First-principles data

According to DFT-PBEsol, MgZn5S5Se (space group Cm) has a calculated band gap of 1.96 eV.